TaNb3C2As2 (space group P3m1)
functional: DFT (PBEsol)
lowest optical phonon at the zone centre (negative if imaginary): 102.6 cm⁻¹

LiTiRhSn (space group F-43m)
functional: WC
calculated band gap: 1.02 eV

LiAg3TiSe4 (space group P-43m)
functional: r2SCAN+D3(BJ)-ATM
static dielectric constant: 11.2

CoIrPt4 (space group C2/m, monoclinic)
functional: PBEsol+SOC
magnetic moment: 0.49 μB per atom

Sr2PtH4 (space group I4/mmm)
functional: LDA+SOC
lowest optical phonon at the zone centre (negative if imaginary): 90.71 cm⁻¹

2H-SnS2
functional: r2SCAN+D3(BJ)
density: 4.397 g/cm³
mean distance to the nearest neighbour: 2.569 Å
lattice constant a: 3.659 Å
lattice constant c: 5.955 Å
mean distance from the Sn site to its 6 nearest neighbours: 2.569 Å
observed: density 4.5 g/cm³ (hexagonal), a = 3.65, c = 5.89 Å (CdI2 type)

Mn5S4Se (space group Cm, monoclinic), at the lattice parameters of Cd5S4Se
functional: PBEsol+DMFT
largest lasting moment of a d shell in the paramagnet: 4.840 μB
largest instantaneous moment of a d shell: 4.856 μB

CdGePBi (space group I212121, orthorhombic)
functional: MVS
remark: doubtful: the gap is so narrow that the bands may be inverted
hole mass (harmonic mean over directions): 0.063 m_e

SrAl2Te4 (space group I422, tetragonal)
functional: DFT (PBEsol)
bulk modulus: 28 GPa

Rb2AsOF5 (space group I4mm), +1% biaxial strain in the (110) plane
functional: DFT (PBEsol)
static dielectric constant: 5.9

Cs2Ag2TiSe4 (space group C222, orthorhombic)
functional: MACE-MPA-0 (machine-learned potential)
lowest optical phonon at the zone centre (negative if imaginary): 24.20 cm⁻¹

Li2ScTlS2Se2 (space group P1, triclinic), -2.25% strain along [010], no Poisson relaxation
functional: evGW0@r2SCAN
calculated band gap: 3.30 eV